Computed values

hybrid DFT (HSE06) gives Mn₂AsO₂(PO₄) (space group Pnma) a decrease in HSE06 E_g on switching to the FM configuration of 0.16 eV and a HSE06 electronic gap with all magnetic moments aligned parallel of 3.62 eV. hybrid DFT (HSE06) gives LiLa2RuO6 (space group P21/c) a decrease in HSE06 E_g on switching to the FM configuration of 0.30 eV and a HSE06 electronic gap with all magnetic moments aligned parallel of 2.27 eV.